Computed values

r2SCAN gives Sc₂PdCu₂ [#139] an E_f of -0.50 eV/atom. PBEsol predicts that the (001) surface of HfTaN [P4/nmm] has a surface energy of 1.99 J m⁻². r2SCAN+rVV10 gives Ti₅NbC₅ [#12] a total magnetic moment per atom of 0.00 Bohr magnetons per atom. r2SCAN+rVV10 predicts that KInTe₂ [#122] has an E_f of -0.81 eV/atom.